DFT results

r²SCAN+rVV10 predicts that double perovskite LiBa2ReO6 in Fm-3m has a formation energy from the elements of -2.65 eV/atom.
hybrid DFT (HSE06) gives orthorhombic magnesium cadmium telluride (MgCd2Te3) in Imm2 a formation energy from the elements of -0.74 eV/atom.
DFT (r2SCAN) gives NaScGe2O6 in C2/c a formation energy from the elements of -2.43 eV/atom.
DFT (r2SCAN) predicts that Ti4GaN2 in Cmcm has a formation energy from the elements of -1.38 eV/atom.
DFT (r2SCAN) gives hexagonal Mo-Os compound MoOs3 in P63/mmc a formation energy from the elements of -0.05 eV/atom.
DFT (r2SCAN) gives orthorhombic Ho3AsS2 in Immm a formation energy from the elements of -2.14 eV/atom.
DFT (r2SCAN) gives Y2MnCo2 in Immm a formation energy from the elements of -0.08 eV/atom.
r²SCAN+rVV10 predicts that triclinic niobium selenide (Nb2Se9) in P-1 has a formation energy from the elements of -0.59 eV/atom.
r²SCAN+rVV10 predicts that Ag2BeGeTe4 in I-4 has a formation energy from the elements of -0.16 eV/atom.
DFT (r2SCAN) predicts that monoclinic HgTeO4 in C2/c has a formation energy from the elements of -0.80 eV/atom.
DFT (r2SCAN) gives monoclinic strontium gallium oxide (Sr5Ga6O14) in P21/c a formation energy from the elements of -2.56 eV/atom.
hybrid DFT (HSE06) gives cubic Cs2SnBr6 (cesium hexabromostannate(IV)) in Fm-3m a formation energy from the elements of -1.37 eV/atom.
DFT (r2SCAN) gives orthorhombic Nb-Ni compound Nb2Ni5 in Ibam a formation energy from the elements of -0.20 eV/atom.
DFT (r2SCAN) gives orthorhombic Sc-Au-Al compound ScAuAl2 in Cmcm a formation energy from the elements of -0.67 eV/atom.
DFT (r2SCAN) predicts that hexagonal Mg2ZnBN3 in P63/mmc has a formation energy from the elements of -0.88 eV/atom.
r²SCAN+rVV10 predicts that rhombohedral ordered MgTe0.25S0.75 in R3m has a formation energy from the elements of -1.44 eV/atom.
DFT (r2SCAN) gives Ca3GeN in Pm-3m a formation energy from the elements of -0.87 eV/atom.
HSE06+D3 predicts that monoclinic P2Se3 (diphosphorus triselenide) in P21/c has a formation energy from the elements of -0.06 eV/atom.
DFT (r2SCAN) predicts that monoclinic Pb4Zr3TiO12 (PZT 75/25) in Pm has a formation energy from the elements of -2.66 eV/atom.
DFT (r2SCAN) gives rhombohedral Hf3ZrBN3 in R3m a formation energy from the elements of -1.60 eV/atom.
hybrid DFT (HSE06) gives Y6UO12 in R-3 a formation energy from the elements of -3.70 eV/atom.
rev-vdW-DF2 predicts that tetragonal Ba6Sb3O2 in I4/mmm has a formation energy from the elements of -1.69 eV/atom.
r²SCAN+U+rVV10 gives orthorhombic scandium telluride (ScTe2) in Immm a formation energy from the elements of -1.15 eV/atom.
DFT (r2SCAN) gives tetragonal Ta-Mo-Fe compound Ta6MoFe in I4/mmm a formation energy from the elements of -0.05 eV/atom.